{"formula": "Hf2ZrSiO8", "sg": "Cmmm", "xc": "MACE-MPA-0 (machine-learned potential)", "energy of formation [eV/atom]": -3.33}